r2SCAN+rVV10 run on As10Te3 [R-3m, no. 166] finished: plasma frequency = 1.59 eV, rms Fermi velocity = 5.39 ×10⁵ m/s, resistivity times mean free path = 110 ×10⁻¹⁶ Ω m², lowest plasma frequency = 1.36 eV, highest plasma frequency = 1.70 eV, resistivity times mean free path along best axis = 101 ×10⁻¹⁶ Ω m²
r2SCAN+rVV10 run on CsBa2SnS4 [Cmcm, no. 63] finished: plasma frequency = 2.20 eV, rms Fermi velocity = 11.0 ×10⁵ m/s, resistivity times mean free path = 112 ×10⁻¹⁶ Ω m², lowest plasma frequency = 0.03 eV, highest plasma frequency = 3.81 eV, resistivity times mean free path along best axis = 37.2 ×10⁻¹⁶ Ω m²
r2SCAN run on Zr2N [R-3m, no. 166] finished: plasma frequency = 3.51 eV, rms Fermi velocity = 4.80 ×10⁵ m/s, resistivity times mean free path = 20.2 ×10⁻¹⁶ Ω m², lowest plasma frequency = 2.25 eV, highest plasma frequency = 4.00 eV, resistivity times mean free path along best axis = 15.9 ×10⁻¹⁶ Ω m²
r2SCAN run on SrLa4Al5 [P4/mmm, no. 123] finished: plasma frequency = 3.00 eV, rms Fermi velocity = 4.52 ×10⁵ m/s, resistivity times mean free path = 30.2 ×10⁻¹⁶ Ω m², lowest plasma frequency = 2.53 eV, highest plasma frequency = 3.21 eV, resistivity times mean free path along best axis = 25.5 ×10⁻¹⁶ Ω m²
r2SCAN run on V2CoPd [P4/mmm, no. 123] finished: plasma frequency = 4.38 eV, rms Fermi velocity = 3.43 ×10⁵ m/s, resistivity times mean free path = 9.36 ×10⁻¹⁶ Ω m², lowest plasma frequency = 4.28 eV, highest plasma frequency = 4.44 eV, resistivity times mean free path along best axis = 9.20 ×10⁻¹⁶ Ω m²
r2SCAN run on Y8Pd2Cu [C2/m, no. 12] finished: plasma frequency = 2.24 eV, rms Fermi velocity = 2.30 ×10⁵ m/s, resistivity times mean free path = 23.9 ×10⁻¹⁶ Ω m², lowest plasma frequency = 1.94 eV, highest plasma frequency = 2.55 eV, resistivity times mean free path along best axis = 18.7 ×10⁻¹⁶ Ω m²
r2SCAN run on FeCo2InC [P4/mmm, no. 123] finished: plasma frequency = 3.56 eV, rms Fermi velocity = 3.02 ×10⁵ m/s, resistivity times mean free path = 14.2 ×10⁻¹⁶ Ω m², lowest plasma frequency = 3.55 eV, highest plasma frequency = 3.57 eV, resistivity times mean free path along best axis = 13.2 ×10⁻¹⁶ Ω m²
r2SCAN run on LaCu2Sn [Pmmn, no. 59] finished: plasma frequency = 4.03 eV, rms Fermi velocity = 5.62 ×10⁵ m/s, resistivity times mean free path = 17.9 ×10⁻¹⁶ Ω m², lowest plasma frequency = 2.83 eV, highest plasma frequency = 4.54 eV, resistivity times mean free path along best axis = 14.6 ×10⁻¹⁶ Ω m²